First-principles data

compound, symmetry, case, method, remark, result
amorphous Al2O3 with 7.2 OH per nm², -, "reaction O-H* + MoCp2H2 → O-MoH(C5H5)2* + H2 (MoCp2H2 = bis(cyclopentadienyl)dihydridomolybdenum), 1.11 nm² cell", HSE06-D3(BJ)//r2SCAN+rVV10, not checked against measurements; one patch of a glass that a learned potential made; the slab has a lower form, "reaction energy including product desorption, relative to the separated reactants -0.05 eV"
clean TiN(100), -, "WF6 adsorbed on a full inhibitor layer of butanethiol (bound by BuSH → C4H9S* + ½ H2; 5.6 per nm²), less one molecule per cell,, in-plane cell area 1.78 nm²", rev-vdW-DF2//r2SCAN+rVV10, not checked against measurements; it binds more strongly between the inhibitors; the reference layer relaxed to a lower form, ΔE_ads for the molecularly adsorbed state (negative = stable) -0.48 eV
tungstenite (WS2), P63/mmc, Mg_W defect, DD-RSH-CAM, -, no-phonon line energy for hole trapping by the defect in charge state -2 0.96 eV; Franck–Condon shift for hole capture at charge -2 0.04 eV; emission maximum assuming radiative hole capture by a center of charge -2 0.92 eV; emission bandwidth at 300 K for hole capture by a center of charge -2 0.11 eV
melt-quenched amorphous InGaZnO4 (quench rate 270 K/ps), -, "O atom (bonded to 4 In and 1 Zn at 2.11 to 2.52 Å), defect-free, melt-quenched sample 8", r2SCAN, such values missed their lab check; a learned potential made the glass, ¹⁷O quadrupolar coupling constant C_Q 3.94 MHz; quadrupolar asymmetry 0.22